Computed values

gas-phase ligand exchange Cu(P(CH3)3)(acac) + Zn(C2H5)2 → Cu(P(CH3)3)(C2H5) + Zn(C2H5)(acac), acac: acetylacetonate / ωB97M-V//ωB97X-D3(BJ) / Eckart transmission coefficient for the highest-energy transition state at 100 °C: 1 / Eckart transmission coefficient for the highest-energy transition state at 200 °C: 1 / Eckart transmission coefficient for the highest-energy transition state at 300 °C: 1 / Eckart transmission coefficient for the highest-energy transition state at 400 °C: 1
abstraction reaction AlH(CH$_3$)$_2$ + Br → AlH(CH$_2$)(CH$_3$) + HBr in the gas phase / ωB97M-V//ωB97X-D3(BJ) / Eckart transmission coefficient for the highest-energy transition state at 100 °C: 1 / Eckart transmission coefficient for the highest-energy transition state at 200 °C: 1 / Eckart transmission coefficient for the highest-energy transition state at 300 °C: 1 / Eckart transmission coefficient for the highest-energy transition state at 400 °C: 1